Simulation summary

2H-WSe2, hydrogen-hydrogen pair (H_i–H_i), 2H polytype, at the measured lattice, charge 0, atom: Se with 3 W at 2.50 to 2.52 Å, 2.2 Å from the defect by PBEsol ΔSCF on r2SCAN geometries (remark: such values missed their lab check, which had only other elements) -> Se 3d core-level shift relative to the perfect crystal 0.05 eV
diamond cubic Si (space group #227), sulfur-selenium pair (S_Si–Se_Si), charge 0, atom: Se with 3 Si at 2.41 to 2.42 Å, part of the defect by HSE06 ΔSCF on r2SCAN geometries (remark: such values missed their lab check, which had only other elements; one k-point can split like atoms by about 0.3 eV; less sure, as charge may have moved towards the hole) -> Se 3d core-level shift with respect to Se_Si in the 0 charge state -0.51 eV